At the r2SCAN on HSE06 geometries level, the Ga_Al–Mg_Al complex in theta-Al₂O₃ (C2/m) (charge +1, spin 1, on the Al site with 4 O at a mean 1.77 Å and the Al site with 6 O at a mean 1.93 Å, about C1 symmetry, nucleus: Al with 4 O at 1.73 to 1.83 Å, 1.83 Å from the atom with the most spin) shows an e²qQ/h of ²⁷Al of 8.59 MHz and a ∫(ρ↑ − ρ↓) dV over the atom's Voronoi cell of -0.004 electrons.